Relaxed structures from a DFT study of these cases:
- an O vacancy with added 2 H near the interface of Al2O3 on As-terminated In0.5Ga0.5As(001)
- an O vacancy near the interface of Al2O3 on As-terminated In0.5Ga0.5As(001)

They can include metastable forms and reference structures, such as a clean host or a free molecule. Learned potentials proposed many of the starting structures, and made any amorphous part.

A periodic cell (Al58As56Ga24H6In24O80, charge -2), relaxed in r2SCAN:
248
Lattice="11.849 0 0 0 11.7451 0 -0.5169 -0.4714 31.2563" pbc="T T T"
As 0.971 0.755 0.229
As 7.943 2.138 0.184
As 4.142 4.706 0.16
As 8.127 7.722 0.254
As 10.631 4.781 0.371
H 5.245 5.727 0.394
As 0.642 6.463 0.459
As 3.498 9.353 0.604
As 9.612 9.684 0.642
In 11.801 2.735 1.585
In 5.804 8.696 1.566
Ga 2.667 11.443 1.615
Ga 8.531 -0.007 1.728
In 5.731 2.916 1.663
Ga 2.619 5.68 1.874
Ga 9.011 5.889 1.852
In 11.695 8.557 1.894
As 4.135 1.261 3.024
As 10.088 1.343 3.123
As 7.393 4.37 3.127
As 4.192 7.142 3.178
As 7.279 10.135 3.219
As 1.438 4.081 3.305
As 1.408 10.081 3.308
As 10.148 7.219 3.523
Ga 8.693 2.769 4.61
Ga 2.86 2.664 4.692
In 5.717 5.661 4.714
Ga 2.82 8.575 4.697
In 5.672 11.602 4.672
In 11.591 11.551 4.691
In 11.734 5.584 4.813
Ga 8.665 8.676 4.794
As 1.442 1.214 6.147
As 7.348 1.279 6.12
As 4.196 4.116 6.191
As 10.054 4.139 6.191
As 1.49 7.101 6.206
As 7.316 7.134 6.197
As 4.152 10.065 6.174
As 10.064 10.089 6.232
In 5.779 2.671 7.702
In 11.696 2.676 7.658
Ga 2.825 5.594 7.66
Ga 8.706 5.642 7.662
In 5.74 8.595 7.693
In 11.693 8.56 7.668
Ga 2.772 11.486 7.669
Ga 8.69 11.549 7.654
As 4.17 1.177 9.146
As 10.098 1.199 9.119
As 1.451 4.14 9.129
As 4.18 7.049 9.126
As 10.097 7.079 9.138
As 7.366 10.057 9.135
As 7.367 4.161 9.152
As 1.434 10.016 9.157
Ga 2.805 2.65 10.623
Ga 8.745 2.655 10.597
In -0.159 5.585 10.637
Ga 2.807 8.489 10.604
Ga 8.738 8.573 10.621
In 5.754 5.599 10.664
In 5.76 11.456 10.671
In 11.666 11.474 10.65
As 1.444 1.185 12.091
As 7.398 1.195 12.086
As 10.126 4.048 12.076
As 4.181 4.079 12.118
As 1.462 7.032 12.09
As 7.382 7.083 12.074
As 4.207 9.888 12.076
As 10.1 9.999 12.139
Ga 8.754 5.553 13.478
Ga 2.813 11.362 13.486
In 5.799 2.601 13.621
Ga 2.801 5.538 13.607
In -0.109 8.511 13.601
Ga 8.726 11.489 13.637
In -0.129 2.626 13.658
In 5.804 8.475 13.672
As 4.164 1.044 14.936
As 10.092 6.972 14.93
As 7.351 4.205 15.018
As 1.466 10.02 15.035
As 1.42 4.132 15.13
As 4.178 6.964 15.096
As 7.351 10.037 15.11
As 10.12 1.181 15.157
Ga 2.729 2.424 16.433
Ga 8.766 8.459 16.43
Ga 8.743 2.799 16.48
Ga 2.839 8.533 16.525
In -0.135 5.755 16.623
In 5.55 11.307 16.641
In 5.681 5.45 16.691
In -0.178 11.366 16.709
As 10.74 9.123 17.676
H 8.411 0.237 17.803
As 1.94 0.628 17.839
As 7.306 1.271 17.794
H 2.691 5.973 17.8
As 4.483 3.336 17.878
As 7.376 7.024 17.954
As 10.031 4.35 18.111
As 1.622 7.063 18.085
As 4.166 9.745 18.222
H 10.072 9.697 18.888
Al 5.911 8.43 19.249
Al 2.848 4.082 19.382
O 1.225 4.655 19.749
H 6.242 5.364 19.683
Al 8.862 5.976 19.67
O 9.536 -0.224 19.786
Al -0.28 3.721 19.83
O 6.779 9.796 20.002
O -0.064 1.973 20.112
Al 1.549 1.143 20.152
Al 7.439 1.766 20.209
O 9.506 7.458 20.23
O 4.462 0.549 20.356
Al 10.328 1.063 20.539
O 9.1 2.366 20.528
O 3.609 5.298 20.491
Al 8.25 10.657 20.519
Al 4.466 2.208 20.582
Al 5.55 11.019 20.637
O 2.644 2.625 20.667
O 6.125 2.872 20.678
Al 5.267 5.869 20.792
Al 1.932 6.067 20.841
O 5.233 7.65 20.839
O 7.11 0.218 21.048
O 8.547 5.108 21.334
O 1.225 -0.001 21.402
O 2.545 7.661 21.441
O 10.994 4.071 21.51
O 0.265 6.596 21.601
Al 9.996 8.274 21.625
Al 9.242 3.518 21.898
O -0.27 9.08 21.923
O 9.085 9.852 21.861
Al 4.046 8.463 21.959
O 4.702 10.161 22.009
O 10.485 0.724 22.295
O 6.14 5.328 22.338
O 4.363 2.863 22.404
Al 6.127 3.497 22.386
O 1.868 4.917 22.389
Al 1.063 7.975 22.444
Al 2.62 3.347 22.539
Al 0.102 5.14 22.545
Al 0.678 10.534 22.456
O 7.75 2.722 22.618
Al 7.874 6.027 22.748
O 9.244 7.238 22.934
O 1.948 9.513 23.102
O 1.188 2.551 23.237
Al 9.726 10.865 23.185
Al 11.37 1.923 23.279
O 10.058 3.083 23.57
Al 4.767 11.117 23.553
O 5.856 0.896 23.694
O 4.097 7.852 23.677
Al 7.473 1.553 23.906
O 11.389 10.807 23.88
O 8.455 0.082 23.961
O 3.508 0.646 24.08
O 1.219 7.386 24.131
O 6.039 3.337 24.245
O 8.298 4.969 24.232
O 7.054 7.134 24.214
Al 4.589 2.116 24.327
O 11.394 5.274 24.259
O 6.11 10.147 24.35
O 9.028 9.495 24.518
O 3.168 3.439 24.551
Al 8.778 7.767 24.573
Al 2.585 8.662 24.574
Al 9.914 4.377 24.784
Al 5.367 7.311 24.75
O 3.754 10.098 24.853
Al 7.704 10.528 24.933
O -0.063 1.542 24.985
Al 6.661 4.806 24.995
Al 1.514 2.553 25.112
O 5.084 5.62 25.255
Al 0.813 6.087 25.307
Al -0.137 -0.145 25.399
Al 2.999 -0.154 25.634
O 7.882 1.779 25.711
Al 3.592 4.723 25.749
O 2.49 6.025 25.934
O 9.531 7.062 25.948
Al 5.293 9.984 25.965
O 1.346 10.88 25.956
O 2.417 1.455 26.224
O 4.907 2.121 26.19
O 0.965 3.87 26.156
O 5.304 8.22 26.285
O 2.237 8.564 26.331
O 9.836 3.567 26.357
O 10.3 0.147 26.465
Al 9.507 1.776 26.512
Al 6.539 2.473 26.645
O 6.84 4.235 26.649
O 7.094 10.363 26.577
O 0.296 6.778 26.891
O 4.396 11.262 26.857
Al 10.595 7.633 27.192
O 11.134 9.339 27.252
Al 1.127 9.669 27.335
O 3.467 3.963 27.411
Al 2.144 7.094 27.445
Al 3.493 2.146 27.465
Al 1.109 3.769 27.907
Al 5.202 7.73 28.009
Al 10.599 10.917 27.964
Al 9.681 3.819 28.203
O 3.829 6.641 28.243
Al 7.658 10.133 28.245
O 9.352 2.048 28.288
O 6.87 2.141 28.326
Al 6.755 4.955 28.254
O 6.586 6.687 28.37
O 8.356 8.583 28.414
O 0.434 11.229 28.375
Al 4.728 -0.403 28.614
O 1.812 2.228 28.571
O 11.341 4.213 28.599
O 8.458 5.012 28.699
O 1.683 5.387 28.678
O 1.754 8.547 28.658
O 4.699 9.27 28.749
O 9.026 11.224 28.696
O 10.33 6.864 28.801
O 4.425 1.459 28.855
Al 3.612 4.991 28.932
O 6.519 11.301 28.98
Al 7.979 0.935 29.124
O 5.421 4.216 29.14
Al 8.426 6.951 29.057
O 2.964 11.135 29.177
Al 1.538 0.561 29.325
Al -0.086 5.832 29.276
Al 5.662 2.472 29.623
Al 3.062 9.366 29.563
H 9.526 9.416 30.47

A periodic cell (Al58As56Ga24H6In24O80, charge -1, net moment 1 μB), relaxed in r2SCAN:
248
Lattice="11.849 0 0 0 11.7451 0 -0.5169 -0.4714 31.2563" pbc="T T T"
As 0.966 0.745 0.231
As 7.947 2.13 0.205
As 4.137 4.696 0.161
As 8.126 7.718 0.256
As 10.628 4.77 0.368
H 5.241 5.714 0.4
As 0.639 6.452 0.463
As 3.5 9.345 0.604
As 9.612 9.678 0.646
In 11.798 2.726 1.583
In 5.806 8.69 1.561
Ga 2.666 11.434 1.612
Ga 8.531 -0.015 1.732
In 5.727 2.906 1.668
Ga 9.01 5.88 1.849
Ga 2.617 5.669 1.876
In 11.693 8.547 1.892
As 4.132 1.249 3.023
As 10.091 1.333 3.124
As 7.392 4.361 3.126
As 4.193 7.133 3.173
As 7.28 10.123 3.22
As 1.436 4.068 3.304
As 1.408 10.069 3.305
As 10.147 7.208 3.52
Ga 8.694 2.759 4.603
Ga 2.86 2.651 4.687
In 5.716 5.653 4.706
Ga 2.821 8.563 4.687
In 11.593 11.538 4.683
In 5.673 11.591 4.664
In 11.734 5.573 4.804
Ga 8.665 8.665 4.789
As 1.446 1.197 6.144
As 7.351 1.266 6.113
As 4.199 4.105 6.184
As 10.054 4.128 6.185
As 1.493 7.087 6.197
As 7.317 7.121 6.193
As 4.153 10.053 6.166
As 10.067 10.076 6.226
In 11.699 2.662 7.638
Ga 2.827 5.58 7.645
Ga 8.693 11.538 7.639
In 5.784 2.66 7.687
Ga 8.708 5.629 7.651
In 11.696 8.545 7.651
In 5.739 8.584 7.678
Ga 2.777 11.469 7.659
As 4.179 1.163 9.136
As 10.101 1.188 9.107
As 1.453 4.123 9.115
As 7.372 4.145 9.146
As 4.182 7.035 9.114
As 10.102 7.065 9.129
As 1.44 9.992 9.148
As 7.369 10.042 9.121
Ga 2.812 2.636 10.596
Ga 8.754 2.643 10.581
In -0.157 5.562 10.614
In 5.759 5.589 10.642
Ga 2.807 8.462 10.591
Ga 8.737 8.558 10.596
In 11.672 11.458 10.618
In 5.772 11.445 10.653
As 1.445 1.173 12.064
As 7.413 1.184 12.079
As 10.131 4.034 12.074
As 4.184 4.068 12.098
As 1.464 6.994 12.085
As 7.392 7.065 12.061
As 4.214 9.872 12.052
As 10.1 9.991 12.111
Ga 2.813 11.35 13.433
Ga 8.759 5.54 13.469
In -0.137 8.474 13.548
In -0.119 2.607 13.635
In 5.821 2.618 13.584
Ga 2.8 5.494 13.601
In 5.808 8.457 13.636
Ga 8.753 11.483 13.616
As 4.202 1.019 14.874
As 10.096 6.951 14.932
As 7.367 4.191 15.025
As 1.472 9.972 14.956
As 4.192 6.933 15.064
As 7.383 10.01 15.07
As 10.146 1.17 15.166
As 1.43 4.069 15.154
Ga 2.818 2.358 16.396
Ga 8.761 8.443 16.422
Ga 2.829 8.499 16.44
Ga 8.762 2.797 16.497
In -0.119 5.738 16.616
In -0.185 11.239 16.619
In 5.638 11.339 16.557
In 5.68 5.436 16.678
As 10.718 9.077 17.713
H 8.433 0.244 17.821
As 7.327 1.275 17.814
H 2.703 5.979 17.787
As 1.898 0.575 17.851
As 4.477 3.329 17.895
As 7.295 7.087 17.959
As 10.007 4.392 18.12
As 1.634 7.072 18.059
As 4.086 9.873 18.07
H 10.04 9.759 18.862
Al 5.827 8.523 19.269
Al 2.845 4.107 19.389
O 1.217 4.668 19.744
H 6.23 5.411 19.694
Al 8.813 6.013 19.689
O 9.543 -0.205 19.785
Al -0.29 3.737 19.833
O -0.044 1.972 20.046
O 6.739 9.864 20.002
Al 1.567 1.142 20.187
Al 7.454 1.799 20.235
O 9.458 7.499 20.235
O 4.484 0.559 20.328
Al 10.342 1.083 20.536
O 9.119 2.393 20.526
O 3.6 5.323 20.488
Al 8.257 10.68 20.521
Al 4.469 2.224 20.569
O 2.641 2.625 20.644
O 6.124 2.896 20.667
Al 5.593 11.089 20.737
Al 5.247 5.919 20.799
O 5.174 7.71 20.821
Al 1.917 6.074 20.853
O 7.147 0.254 21.094
O 1.232 -0.002 21.418
O 8.543 5.132 21.35
O 2.52 7.672 21.441
O 11.003 4.056 21.52
O 0.247 6.596 21.605
Al 9.986 8.289 21.636
Al 9.239 3.537 21.909
O -0.277 9.089 21.934
O 9.08 9.873 21.862
Al 3.998 8.503 21.986
O 4.69 10.195 22.031
O 10.497 0.754 22.29
O 6.124 5.361 22.33
O 4.356 2.879 22.385
Al 6.115 3.527 22.379
O 1.864 4.926 22.387
Al 1.045 7.975 22.457
Al 0.677 10.537 22.475
O 7.739 2.737 22.602
Al 2.624 3.365 22.573
Al 0.095 5.142 22.559
Al 7.862 6.056 22.769
O 9.252 7.252 22.944
O 1.959 9.511 23.099
O 1.18 2.566 23.244
Al 9.718 10.88 23.197
Al 11.357 1.948 23.299
O 10.038 3.104 23.584
Al 4.754 11.129 23.59
O 5.845 0.907 23.685
O 4.089 7.862 23.684
Al 7.46 1.577 23.908
O 11.386 10.827 23.884
O 8.45 0.108 23.961
O 3.5 0.659 24.095
O 1.208 7.392 24.139
O 6.032 3.342 24.232
O 8.276 4.988 24.249
O 7.054 7.184 24.188
Al 4.588 2.122 24.341
O 11.387 5.28 24.268
O 6.106 10.171 24.367
O 3.169 3.453 24.546
O 9.026 9.525 24.517
Al 8.778 7.796 24.576
Al 2.578 8.665 24.591
Al 5.372 7.324 24.749
Al 9.899 4.4 24.804
O 3.747 10.106 24.866
Al 7.702 10.556 24.948
O -0.07 1.558 24.997
Al 6.653 4.787 25.019
Al 1.507 2.564 25.125
O 5.092 5.629 25.252
Al 0.808 6.088 25.322
Al -0.145 -0.13 25.412
Al 2.991 -0.145 25.653
O 7.866 1.788 25.719
Al 3.593 4.738 25.756
O 2.492 6.04 25.935
O 9.529 7.078 25.945
Al 5.293 9.991 25.985
O 1.34 10.888 25.959
O 2.413 1.469 26.231
O 4.904 2.13 26.194
O 0.966 3.891 26.158
O 5.305 8.225 26.287
O 2.228 8.573 26.342
O 9.824 3.576 26.369
O 10.287 0.156 26.47
Al 9.493 1.785 26.526
O 7.094 10.373 26.589
Al 6.531 2.463 26.679
O 6.826 4.224 26.668
O 0.289 6.785 26.899
O 4.395 11.275 26.865
Al 10.587 7.642 27.2
O 11.127 9.349 27.257
Al 1.119 9.679 27.346
O 3.469 3.973 27.412
Al 3.485 2.157 27.479
Al 2.138 7.101 27.458
Al 1.105 3.781 27.914
Al 5.199 7.734 28.013
Al 10.592 10.927 27.972
Al 9.677 3.823 28.223
O 3.826 6.648 28.247
O 9.344 2.053 28.3
Al 6.749 4.959 28.27
Al 7.655 10.136 28.259
O 6.864 2.141 28.355
O 6.582 6.691 28.372
O 8.354 8.585 28.414
O 0.429 11.242 28.373
Al 4.724 -0.396 28.625
O 1.809 2.24 28.575
O 11.338 4.221 28.602
O 8.453 5.018 28.708
O 1.681 5.399 28.679
O 1.745 8.554 28.667
O 4.694 9.278 28.744
O 9.022 11.229 28.709
O 10.325 6.869 28.806
O 4.42 1.466 28.864
Al 3.61 4.999 28.94
O 6.514 11.303 28.992
Al 7.974 0.934 29.148
Al 8.422 6.956 29.065
O 5.415 4.221 29.151
O 2.958 11.14 29.179
Al 1.533 0.568 29.332
Al -0.09 5.84 29.282
Al 5.65 2.478 29.649
Al 3.058 9.37 29.567
H 9.529 9.41 30.474

A periodic cell (Al58As56Ga24H6In24O80, charge -1, net moment 1 μB), relaxed in r2SCAN:
248
Lattice="11.849 0 0 0 11.7451 0 -0.5169 -0.4714 31.2563" pbc="T T T"
As 0.966 0.723 0.229
As 7.968 2.107 0.214
As 4.114 4.689 0.15
As 8.114 7.656 0.245
As 10.611 4.737 0.368
H 5.231 5.696 0.383
As 0.636 6.434 0.491
As 3.514 9.33 0.604
As 9.604 9.634 0.638
In 11.794 2.707 1.588
In 5.742 2.886 1.609
In 5.825 8.676 1.556
Ga 2.677 11.422 1.607
Ga 8.568 -0.022 1.69
Ga 8.993 5.846 1.839
Ga 2.62 5.678 1.872
In 11.686 8.547 1.877
As 4.142 1.253 3.009
As 10.1 1.325 3.143
As 7.382 4.334 3.117
As 4.198 7.138 3.175
As 7.307 10.115 3.207
As 1.44 4.066 3.298
As 1.41 10.063 3.298
As 10.136 7.195 3.504
Ga 8.702 2.761 4.598
In 5.687 11.582 4.633
Ga 2.868 2.655 4.675
In 5.725 5.651 4.691
Ga 2.826 8.575 4.682
In 11.611 11.547 4.679
In 11.725 5.572 4.785
Ga 8.661 8.659 4.776
As 1.456 1.208 6.149
As 7.345 1.269 6.106
As 4.194 4.123 6.181
As 10.049 4.143 6.193
As 1.477 7.101 6.184
As 7.318 7.119 6.195
As 4.154 10.075 6.165
As 10.069 10.084 6.215
In 11.701 2.68 7.618
Ga 2.817 5.61 7.622
In 11.69 8.565 7.641
Ga 8.694 11.551 7.618
In 5.782 2.675 7.669
Ga 8.705 5.642 7.651
In 5.742 8.6 7.652
Ga 2.787 11.499 7.656
As 4.173 1.203 9.149
As 10.094 1.214 9.099
As 1.444 4.161 9.103
As 4.167 7.07 9.102
As 10.083 7.1 9.135
As 1.435 10.022 9.146
As 7.365 10.064 9.11
As 7.361 4.158 9.155
Ga 2.805 2.7 10.578
Ga 8.741 2.656 10.573
In -0.167 5.604 10.588
In 5.726 5.609 10.613
Ga 2.812 8.514 10.574
Ga 8.714 8.587 10.59
In 5.781 11.48 10.627
In 11.664 11.493 10.602
As 1.425 1.246 12.041
As 7.403 1.202 12.097
As 4.17 4.112 12.123
As 10.103 4.087 12.053
As 1.455 7.051 12.068
As 7.316 7.113 12.053
As 4.22 9.928 12.052
As 10.081 10.029 12.11
Ga 8.673 5.567 13.405
Ga 2.845 11.47 13.375
In -0.12 8.551 13.517
In 5.803 2.634 13.589
In -0.152 2.669 13.604
Ga 2.788 5.585 13.568
Ga 8.726 11.483 13.614
In 5.771 8.511 13.673
As 10.056 6.98 14.831
As 4.187 1.069 14.919
As 1.478 10.125 14.89
As 7.334 4.238 15.022
As 10.094 1.228 15.139
As 1.445 4.134 15.112
As 4.108 7.008 15.129
As 7.375 10.034 15.147
Ga 2.797 2.469 16.424
In 11.53 5.559 16.448
Ga 8.716 8.337 16.382
Ga 2.844 8.724 16.421
Ga 8.689 2.795 16.486
In 0.027 -0.119 16.551
In 5.526 11.299 16.641
In 5.681 5.52 16.672
As 0.769 7.746 17.521
As 10.768 9.37 17.509
H 8.373 0.247 17.827
As 7.263 1.278 17.822
As 2.079 0.656 17.866
As 4.493 3.445 17.869
As 7.399 7.024 18.011
As 10.011 4.321 18.159
As 4.123 9.726 18.243
H 0.916 7.66 19.023
H 10.626 9.402 18.998
Al 5.907 8.445 19.27
Al 2.883 4.069 19.437
O 9.615 -0.268 19.739
O 1.285 4.776 19.727
H 6.255 5.397 19.679
Al 8.909 5.985 19.716
Al -0.219 3.77 19.833
O 6.79 9.826 19.985
O -0.04 2.002 20.07
Al 1.554 1.156 20.154
Al 7.443 1.797 20.236
O 9.604 7.474 20.208
O 4.515 0.543 20.339
Al 10.354 1.063 20.511
O 9.119 2.366 20.512
Al 8.294 10.671 20.494
O 3.648 5.273 20.564
Al 4.468 2.187 20.651
O 2.652 2.624 20.667
O 6.114 2.884 20.692
Al 5.613 11.044 20.703
Al 5.305 5.877 20.822
O 5.242 7.661 20.848
Al 2.008 5.957 21.039
O 7.175 0.23 21.057
O 1.218 -0.015 21.367
O 8.575 5.122 21.357
O 2.556 7.63 21.39
O 11.024 4.075 21.498
O 0.321 6.549 21.638
Al 10.002 8.281 21.646
O 9.103 9.859 21.844
Al 9.265 3.511 21.902
O -0.245 9.068 21.896
Al 4.04 8.476 21.97
O 4.732 10.164 22.021
O 10.486 0.737 22.274
O 6.157 5.314 22.347
O 4.368 2.834 22.424
Al 6.136 3.488 22.409
Al 1.082 7.977 22.424
Al 0.7 10.528 22.447
O 1.867 4.848 22.481
O 7.768 2.712 22.607
Al 0.083 5.113 22.6
Al 2.643 3.293 22.682
Al 7.877 6.024 22.793
O 9.262 7.236 22.935
O 2.001 9.5 23.047
Al 9.725 10.868 23.187
Al 11.355 1.894 23.32
O 1.186 2.481 23.278
O 10.083 3.11 23.57
Al 4.786 11.098 23.586
O 5.869 0.88 23.68
O 4.099 7.825 23.663
Al 7.473 1.564 23.931
O 11.403 10.807 23.855
O 8.47 0.097 23.965
O 3.525 0.621 24.1
O 1.223 7.415 24.11
O 6.06 3.297 24.247
O 7.065 7.162 24.174
O 8.287 4.959 24.266
O 11.389 5.283 24.295
Al 4.613 2.073 24.378
O 6.134 10.151 24.371
O 9.044 9.511 24.493
O 3.176 3.399 24.566
Al 8.785 7.784 24.575
Al 2.597 8.66 24.58
Al 5.378 7.285 24.74
Al 9.912 4.376 24.833
O 3.772 10.07 24.852
O -0.1 1.503 25.019
Al 6.662 4.747 25.042
Al 7.728 10.543 24.958
Al 1.487 2.491 25.172
O 5.092 5.588 25.238
Al 0.797 6.152 25.304
Al -0.153 -0.194 25.42
Al 3.012 -0.191 25.658
O 7.874 1.753 25.738
Al 3.581 4.705 25.767
O 2.464 5.996 25.91
O 9.538 7.064 25.936
O 1.351 10.835 25.929
Al 5.323 9.954 25.988
O 2.429 1.409 26.248
O 4.919 2.092 26.21
O 0.951 3.8 26.192
O 5.318 8.187 26.271
O 2.249 8.534 26.331
O 9.828 3.538 26.383
O 10.276 0.098 26.474
Al 9.507 1.743 26.546
O 7.122 10.328 26.593
Al 6.543 2.425 26.715
O 6.83 4.188 26.683
O 0.283 6.802 26.873
O 4.417 11.233 26.859
Al 10.57 7.628 27.221
O 11.137 9.329 27.259
Al 1.132 9.642 27.341
O 3.466 3.944 27.412
Al 3.484 2.127 27.504
Al 2.129 7.061 27.465
Al 1.101 3.748 27.936
Al 5.2 7.699 28.003
Al 10.606 10.898 27.994
O 3.826 6.611 28.216
O 9.358 2.009 28.312
Al 9.681 3.781 28.254
Al 6.753 4.935 28.283
Al 7.682 10.092 28.268
O 6.875 2.113 28.386
O 6.59 6.668 28.357
O 8.401 8.54 28.385
O 0.451 11.222 28.353
Al 4.74 -0.425 28.627
O 1.829 2.212 28.588
O 11.341 4.181 28.63
O 8.459 4.989 28.705
O 1.666 5.392 28.661
O 1.757 8.527 28.659
O 4.702 9.24 28.733
O 9.035 11.191 28.729
O 10.338 6.827 28.813
O 4.439 1.435 28.867
Al 3.618 4.974 28.944
O 6.529 11.258 28.989
O 5.407 4.202 29.14
Al 8.433 6.92 29.078
Al 7.976 0.893 29.178
O 2.972 11.11 29.168
Al 1.547 0.537 29.342
Al -0.096 5.797 29.331
Al 3.069 9.342 29.567
Al 5.651 2.467 29.683
H 9.558 9.349 30.474

A periodic cell (Al58As56Ga24H6In24O80, charge -2), relaxed in r2SCAN:
248
Lattice="11.849 0 0 0 11.7451 0 -0.5169 -0.4714 31.2563" pbc="T T T"
As 1.039 0.62 0.271
As 8.206 7.604 0.304
As 8.792 1.667 0.406
As 10.646 4.672 0.398
H 5.22 5.417 0.362
As 0.621 6.375 0.477
As 3.618 9.362 0.59
As 9.754 9.501 0.692
In 6.366 2.548 1.153
In 5.911 8.627 1.542
In 11.697 2.541 1.565
Ga 2.856 11.47 1.633
Ga 2.631 5.606 1.81
Ga 9.076 5.758 1.915
In -0.017 8.471 1.92
Ga 8.864 11.523 1.878
As 4.418 1.299 2.884
As 7.474 4.155 3.042
As 4.262 7.059 3.125
As 1.476 3.958 3.233
As 1.557 10.028 3.3
As 7.392 10.022 3.264
As 10.279 1.186 3.384
As 10.249 7.134 3.538
Ga 3.033 2.618 4.547
Ga 8.795 2.692 4.635
In 5.822 5.531 4.577
In 5.752 11.56 4.597
Ga 2.937 8.507 4.663
In -0.008 5.476 4.773
Ga 8.752 8.575 4.8
In -0.036 11.425 4.828
As 7.414 1.201 6.128
As 4.282 4.078 6.148
As 1.645 1.192 6.157
As 10.138 4.097 6.216
As 1.565 7.043 6.176
As 7.38 7.014 6.161
As 4.255 10.023 6.157
As 10.151 9.993 6.265
In -0.044 2.614 7.593
In 5.846 2.625 7.649
Ga 2.904 5.556 7.597
Ga 8.78 5.593 7.647
In 5.827 8.523 7.62
Ga 8.771 11.494 7.624
In -0.075 8.476 7.657
Ga 2.905 11.453 7.659
As 10.171 1.173 9.094
As 1.52 4.115 9.098
As 7.42 4.113 9.147
As 4.235 7.026 9.098
As 1.512 9.979 9.138
As 7.427 10.001 9.109
As 4.256 1.167 9.173
As 10.144 7.044 9.159
Ga 8.807 2.62 10.559
Ga 2.863 2.659 10.579
In -0.101 5.544 10.587
In 5.788 5.566 10.605
Ga 2.878 8.476 10.565
Ga 8.771 8.543 10.593
In -0.117 11.446 10.589
In 5.853 11.428 10.627
As 1.47 1.214 12.044
As 7.458 1.173 12.094
As 4.217 4.084 12.126
As 10.149 4.053 12.062
As 1.503 7.021 12.063
As 7.362 7.081 12.059
As 4.268 9.899 12.058
As 10.13 10.004 12.11
Ga 8.715 5.54 13.409
Ga 2.887 11.443 13.375
In -0.079 8.52 13.51
In -0.115 2.633 13.607
In 5.844 2.602 13.584
Ga 2.828 5.559 13.567
Ga 8.77 11.46 13.615
In 5.813 8.482 13.674
As 10.085 6.967 14.837
As 4.212 1.055 14.924
As 1.505 10.107 14.887
As 7.357 4.221 15.026
As 1.468 4.116 15.113
As 4.136 6.991 15.131
As 7.407 10.019 15.149
As 10.118 1.213 15.154
Ga 2.813 2.454 16.43
Ga 8.739 8.323 16.391
Ga 2.865 8.709 16.415
Ga 8.702 2.787 16.499
In 11.549 5.54 16.454
In 0.052 -0.138 16.552
In 5.554 11.288 16.637
In 5.699 5.505 16.679
As 0.792 7.731 17.524
As 10.792 9.357 17.519
As 7.26 1.287 17.834
H 8.371 0.258 17.86
As 2.078 0.659 17.887
As 4.479 3.455 17.886
As 7.391 7.038 18.02
As 9.988 4.348 18.165
As 4.125 9.735 18.231
H 0.948 7.658 19.026
H 10.651 9.399 19.008
Al 5.894 8.464 19.28
Al 2.851 4.092 19.436
O 9.591 -0.249 19.749
O 1.253 4.796 19.718
H 6.213 5.432 19.674
Al 8.881 6.021 19.749
Al -0.25 3.79 19.838
O 6.763 9.852 19.999
O -0.075 2.022 20.067
Al 1.518 1.178 20.166
O 9.549 7.525 20.234
O 4.49 0.572 20.347
Al 7.408 1.823 20.252
Al 10.318 1.09 20.521
O 9.081 2.396 20.52
O 3.611 5.31 20.549
Al 8.263 10.702 20.509
Al 4.437 2.218 20.656
O 2.617 2.649 20.659
O 6.085 2.914 20.695
Al 5.582 11.07 20.72
Al 5.269 5.905 20.826
O 5.214 7.69 20.852
Al 1.972 5.997 21.026
O 7.141 0.257 21.067
O 1.165 0.013 21.379
O 8.54 5.161 21.387
O 2.523 7.671 21.382
O 10.985 4.101 21.496
O 0.285 6.585 21.605
Al 9.949 8.33 21.675
Al 9.218 3.539 21.916
O -0.293 9.101 21.902
O 9.058 9.912 21.875
Al 4.01 8.501 21.977
O 4.691 10.194 22.03
O 10.439 0.782 22.284
O 6.111 5.344 22.345
O 4.331 2.889 22.412
Al 6.095 3.522 22.417
Al 1.04 8.01 22.415
O 1.829 4.896 22.471
Al 0.636 10.562 22.469
O 7.723 2.741 22.627
Al 0.039 5.161 22.584
Al 2.614 3.347 22.684
Al 7.821 6.066 22.828
O 9.22 7.282 22.957
O 1.941 9.532 23.056
Al 9.652 10.935 23.227
Al 11.314 1.946 23.314
O 1.144 2.547 23.256
O 10.031 3.15 23.571
Al 4.731 11.138 23.6
O 5.805 0.921 23.701
O 4.057 7.848 23.664
O 11.34 10.85 23.872
O 8.414 0.191 24.017
Al 7.38 1.647 24.006
O 3.47 0.669 24.105
O 7.012 7.238 24.136
O 1.187 7.418 24.084
O 6.031 3.305 24.256
O 8.221 4.997 24.306
O 11.316 5.332 24.265
Al 4.565 2.111 24.43
O 6.082 10.209 24.386
O 8.97 9.591 24.509
O 3.144 3.456 24.564
Al 8.71 7.862 24.579
Al 2.543 8.681 24.58
Al 5.341 7.302 24.739
Al 9.863 4.407 24.836
O 3.711 10.108 24.85
O -0.119 1.555 24.998
Al 7.659 10.626 25
Al 1.433 2.562 25.149
Al 6.63 4.71 25.12
O 5.085 5.601 25.268
Al 0.765 6.138 25.284
Al -0.205 -0.126 25.429
Al 2.951 -0.142 25.659
Al 3.538 4.759 25.784
O 7.731 1.753 25.856
O 2.445 6.072 25.877
O 1.294 10.906 25.944
O 9.428 7.142 25.955
Al 5.257 9.99 25.998
O 0.884 3.918 26.122
O 2.367 1.48 26.219
O 4.857 2.189 26.265
O 5.275 8.219 26.253
O 2.17 8.603 26.322
O 9.755 3.56 26.377
O 10.22 0.175 26.467
Al 9.39 1.779 26.594
O 7.036 10.368 26.621
O 6.797 4.175 26.761
O 0.219 6.859 26.8
O 4.365 11.302 26.838
Al 6.452 2.424 26.934
Al 10.531 7.673 27.188
O 11.069 9.382 27.239
O 3.297 4.017 27.426
Al 2.053 7.13 27.441
Al 1.065 9.712 27.351
Al 3.36 2.203 27.509
Al 1.057 3.847 27.887
Al 5.157 7.749 27.99
Al 10.522 10.942 27.979
O 3.753 6.705 28.168
O 9.245 2.082 28.334
Al 9.617 3.833 28.27
Al 6.689 4.978 28.337
Al 7.583 10.162 28.306
O 6.534 6.714 28.376
O 0.361 11.277 28.352
O 1.697 2.263 28.549
O 8.283 8.613 28.473
Al 4.66 -0.347 28.615
O 11.284 4.249 28.591
O 1.559 5.526 28.598
O 6.755 2.21 28.655
O 8.405 5.046 28.738
O 1.688 8.586 28.655
O 4.656 9.305 28.683
O 8.953 11.246 28.679
O 4.305 1.492 28.833
O 10.29 6.896 28.79
O 6.439 -0.4 29.025
Al 3.509 5.115 28.967
O 5.265 4.314 29.089
Al 8.381 6.976 29.095
O 2.892 11.141 29.125
Al 1.471 0.581 29.342
Al 7.922 0.932 29.305
Al -0.161 5.855 29.327
Al 3.03 9.38 29.545
Al 5.321 2.619 29.808
H 9.592 9.352 30.521
As 3.418 4.234 31.251
